DFT results

LAK on r2SCAN geometries gives a Zn atom (neighbours O at 1.94, 1.96 and 2.01 Å; H at 1.62 Å; nearest metal Zn at 2.99 Å; 1.62 Å from the defect) at interstitial H (charge -1; as H on metal; nearest metals Zn at 1.6 Å, Zn at 1.8 Å, Ga at 2.6 Å, Zn at 2.7 Å and In at 3.2 Å) in amorphous InGaZnO₄ (remark: such values missed their lab check; a learned potential made the glass; usually not the lowest form at this charge) a ⁶⁷Zn quadrupole coupling constant (C_Q) of 19.8 MHz and an asymmetry η_Q of the quadrupole coupling tensor of 0.52.

HSE06 on r2SCAN geometries gives a Zn atom (bonded to 4 O at 1.92 to 2.02 Å) in a-InGaZnO (In:Ga:Zn = 1:1:2) (pristine structure from quench run 4) (remark: such values missed their lab check; a learned potential made the glass) a ⁶⁷Zn quadrupole coupling constant (C_Q) of 22.9 MHz.

LAK on r2SCAN geometries gives a Zn atom (bonded to 4 O at 1.90 to 2.00 Å) in a-In-Zn-O (cation ratio In:Zn = 1:5) (pristine structure from quench run 1) (remark: such values missed their lab check; a learned potential made the glass) a ⁶⁷Zn quadrupole coupling constant (C_Q) of -15.9 MHz.

r2SCAN with semicore states predicts that a Zn atom (bonded to 4 O at 1.89 to 2.05 Å) (the higher in coupling of 2 such) in amorphous Ga-Zn oxide (Ga:Zn = 1:1) (defect-free, quenched sample 1) (remark: such values missed their lab check; a learned potential made the glass) has a ⁶⁷Zn quadrupole coupling constant (C_Q) of 23.8 MHz.

HSE06 on r2SCAN geometries predicts that a Zn atom (bonded to 4 O; 3.59 Å from the defect) at an O vacancy holding one H (charge +1; as H on metal; the missing O was bonded to 3 In and 1 Ga; nearest metals Ga at 1.9 Å, In at 2.2 Å, In at 2.4 Å, In at 2.5 Å and Ga at 3.4 Å) in a-InGaZnO (In:Ga:Zn = 2:1:2) (remark: such values missed their lab check; a learned potential made the glass) has a ⁶⁷Zn quadrupole coupling constant (C_Q) of 23.8 MHz.

HSE06 on r2SCAN geometries gives a Zn atom (bonded to 5 O; 3.49 Å from the defect) at an O vacancy (charge 0; the missing O was bonded to 3 In and 1 Zn; nearest metals Zn at 1.7 Å, In at 1.8 Å, In at 2.2 Å, In at 2.6 Å and Zn at 3.5 Å) in a-InGaZnO (In:Ga:Zn = 2:1:1) (remark: such values missed their lab check; a learned potential made the glass) a ⁶⁷Zn quadrupole coupling constant (C_Q) of 9.5 MHz.

DFT (r2SCAN) predicts that a Zn atom (bonded to 5 O; 2.45 Å from the defect) at interstitial H (charge -1; as a hydroxyl; nearest metals Zn at 2.5 Å, Zn at 2.6 Å, Zn at 2.7 Å, Ga at 2.8 Å and Ga at 2.8 Å) in a-InGaZnO (In:Ga:Zn = 1:3:6) (remark: such values missed their lab check; a learned potential made the glass; metals trap two of the electrons, and in HSE06 such forms are almost never as stable as charge +1) has a ⁶⁷Zn quadrupole coupling constant (C_Q) of 11.8 MHz and an asymmetry η_Q of the quadrupole coupling tensor of 0.87.

DFT (r2SCAN) gives a Zn atom (bonded to 4 O; 3.41 Å from the defect) at an O vacancy (charge 0; the missing O was bonded to 1 In and 3 Zn; nearest metals In at 1.7 Å, Zn at 1.7 Å, Zn at 1.7 Å, Zn at 2.6 Å and Zn at 3.3 Å) in amorphous In-Zn oxide (In:Zn = 1:1) (remark: such values missed their lab check; a learned potential made the glass) a ⁶⁷Zn quadrupole coupling constant (C_Q) of -9.2 MHz and an asymmetry η_Q of the quadrupole coupling tensor of 0.44.

LAK on r2SCAN geometries predicts that a Zn atom (bonded to 4 O; 3.49 Å from the defect) at an O vacancy holding one H (charge -1; as H on metal; the missing O was bonded to 1 In and 3 Zn; nearest metals Zn at 1.5 Å, Zn at 2.0 Å, Zn at 2.1 Å, In at 2.1 Å and In at 3.5 Å) in a-In-Zn-O (cation ratio In:Zn = 1:3) (remark: such values missed their lab check; a learned potential made the glass; it may ionize in a larger cell; metals trap two of the electrons, and in HSE06 such forms are almost never as stable as charge +1) has a ⁶⁷Zn quadrupole coupling constant (C_Q) of 20.7 MHz.

LAK on r2SCAN geometries gives a Zn atom (bonded to 4 O and 1 H; to 4 O without the defect; 1.87 Å from the defect) at interstitial H (charge -1; as H on metal; nearest metals Zn at 1.6 Å, Zn at 1.9 Å, Zn at 2.6 Å, Zn at 2.8 Å and Zn at 2.9 Å) in a-InGaZnO (In:Ga:Zn = 1:1:4) (remark: such values missed their lab check; a learned potential made the glass; usually not the lowest form at this charge; includes a lasting rearrangement of the glass) a ⁶⁷Zn quadrupole coupling constant (C_Q) of 18.7 MHz.

HSE06 on r2SCAN geometries predicts that a Zn atom (bonded to 4 O; 2.95 Å from the defect) at an O vacancy holding one H (charge +1; as H on metal; the missing O was bonded to 1 Ga and 2 Zn; nearest metals Ga at 1.8 Å, Zn at 2.0 Å, Zn at 2.3 Å, Zn at 2.9 Å and Zn at 3.2 Å) in a-InGaZnO (In:Ga:Zn = 5:1:3) (remark: such values missed their lab check; a learned potential made the glass) has a ⁶⁷Zn quadrupole coupling constant (C_Q) of 25.7 MHz.

DFT (r2SCAN) predicts that a Zn atom (bonded to 4 O at 1.87 to 2.05 Å) in a-InGaZnO (In:Ga:Zn = 3:1:2) (pristine structure from quench run 5) (remark: such values missed their lab check; a learned potential made the glass) has a ⁶⁷Zn quadrupole coupling constant (C_Q) of -27.6 MHz and an asymmetry η_Q of the quadrupole coupling tensor of 0.37.

LAK on r2SCAN geometries gives a Zn atom (bonded to 4 O and 1 H; to 4 O without the defect; 1.65 Å from the defect) at interstitial H (charge -1; as H on metal; nearest metals Zn at 1.6 Å, Zn at 1.7 Å, In at 2.9 Å, In at 3.1 Å and Zn at 3.3 Å) in a-InGaZnO (In:Ga:Zn = 2:1:3) (remark: such values missed their lab check; a learned potential made the glass; usually not the lowest form at this charge) a ⁶⁷Zn quadrupole coupling constant (C_Q) of 15.4 MHz.

DFT (r2SCAN) predicts that a Zn atom (bonded to 4 O at 1.92 to 1.99 Å) in a-InGaZnO (In:Ga:Zn = 2:2:1) (pristine structure from quench run 4) (remark: such values missed their lab check; a learned potential made the glass) has a ⁶⁷Zn quadrupole coupling constant (C_Q) of 18.4 MHz and an asymmetry η_Q of the quadrupole coupling tensor of 0.29.

DFT (r2SCAN) predicts that a Zn atom (bonded to 4 O; 2.62 Å from the defect) at an O vacancy (charge +2; the missing O was bonded to 1 Ga and 2 Zn; nearest metals Zn at 2.4 Å, Zn at 2.6 Å, Ga at 2.8 Å, Ga at 3.4 Å and Ga at 3.4 Å) in amorphous In-Ga-Zn oxide (In:Ga:Zn = 1:3:2) (remark: such values missed their lab check; a learned potential made the glass) has a ⁶⁷Zn quadrupole coupling constant (C_Q) of -32.0 MHz and an asymmetry η_Q of the quadrupole coupling tensor of 0.87.

DFT (r2SCAN) gives a Zn atom (bonded to 4 O; 2.37 Å from the defect) at interstitial H (charge -1; as a hydroxyl; nearest metals Zn at 2.3 Å, Zn at 2.4 Å, Ga at 2.5 Å, Ga at 2.6 Å and In at 2.6 Å) in a-InGaZnO (In:Ga:Zn = 3:1:1) (remark: such values missed their lab check; a learned potential made the glass; it may ionize in a larger cell; metals trap two of the electrons, and in HSE06 such forms are almost never as stable as charge +1) a ⁶⁷Zn quadrupole coupling constant (C_Q) of 32.9 MHz and an asymmetry η_Q of the quadrupole coupling tensor of 0.32.

DFT (r2SCAN) predicts that a Zn atom (bonded to 5 O at 1.89 to 2.49 Å) in a-InGaZnO (In:Ga:Zn = 5:1:6) (pristine structure from quench run 3) (remark: such values missed their lab check; a learned potential made the glass) has a ⁶⁷Zn quadrupole coupling constant (C_Q) of 32.6 MHz and an asymmetry η_Q of the quadrupole coupling tensor of 0.42.

DFT (r2SCAN) gives a Zn atom (bonded to 4 O; 3.54 Å from the defect) at interstitial H (charge -1; as H on metal; nearest metals Zn at 1.6 Å, Zn at 1.8 Å, Zn at 2.3 Å, Zn at 3.1 Å and In at 3.3 Å) in a-In-Zn-O (cation ratio In:Zn = 1:2) (remark: such values missed their lab check; a learned potential made the glass; usually not the lowest form at this charge; includes a lasting rearrangement of the glass) a ⁶⁷Zn quadrupole coupling constant (C_Q) of 24.3 MHz and an asymmetry η_Q of the quadrupole coupling tensor of 0.60.

HSE06 on r2SCAN geometries predicts that a Zn atom (bonded to 4 O; 3.03 Å from the defect) at an O vacancy holding two H (charge +2; as one H on metal and a hydroxyl; the missing O was bonded to 1 In and 2 Ga; nearest metals Ga at 1.6 Å, Ga at 2.0 Å, In at 2.6 Å, Ga at 3.2 Å and Ga at 3.3 Å) in a-InGaZnO (In:Ga:Zn = 1:4:1) (remark: such values missed their lab check; a learned potential made the glass) has a ⁶⁷Zn quadrupole coupling constant (C_Q) of 31.3 MHz.

HSE06 on r2SCAN geometries predicts that a Zn atom (bonded to 4 O at 1.92 to 2.02 Å) in a-InGaZnO (In:Ga:Zn = 4:2:3) (pristine structure from quench run 4) (remark: such values missed their lab check; a learned potential made the glass) has a ⁶⁷Zn quadrupole coupling constant (C_Q) of 35.7 MHz.

r2SCAN with semicore states gives a Zn atom (bonded to 3 O at 1.84 to 1.91 Å) in a-Ga-Zn-O (cation ratio Ga:Zn = 1:5) (pristine structure from quench run 2) (remark: such values missed their lab check; a learned potential made the glass) a ⁶⁷Zn quadrupole coupling constant (C_Q) of 60.3 MHz.